Computed values

formula; case; functional; remark; initial-state ΔBE(Zn 1s) vs. the Zn mean in the defect-free film [eV]; initial-state Zn 1s core-level shift (CLS) from the same atom's binding energy in the pristine structure [eV]
a-InGaZnO₄; "Zn atom (bonded to 4 O; 3.42 Å from the defect) at interstitial H (charge +1; as a hydroxyl; nearest metals In at 2.6 Å, In at 2.7 Å, Ga at 3.0 Å, Ga at 3.0 Å and Zn at 3.4 Å)"; DFT-r2SCAN; "not checked against measurements; a learned potential made the glass; without the cell's charged background, about 0.2 eV higher per unit of positive charge; with the core hole its sign may differ"; -0.05; 0.05